Calculated properties

crystal, symmetry, theory, average volume per atom [A^3/atom]
intermetallic K3AuSn4, Pmmn, r²SCAN, 36
lithium magnesium germanide (Li2MgGe), F-43m, r2SCAN+rVV10, 16